initially bare Al(111), after adsorbing 7.3 O per nm², 0.83 nm² cell / r2SCAN+rVV10 (remark: from a provisional projection) / mean ICOHP in the starting surface of the aluminum–aluminum back bonds that remain intact, surface Al subsequently bonded to 1 added O -1.97 eV / ICOHP_avg,after of retained Al–Al back bonds for surface Al coordinated by 1 added O -1.82 eV